Calculations on CoAl₅ [P2/m] (+2% biaxial strain in the (001) plane) with PBE yield a calculated band gap of 0.00 eV.
Calculations on ordered Cs₀.₅Na₀.₅Cl [R-3m] with HSE06@PBE yield a calculated smallest direct gap of 5.849 eV.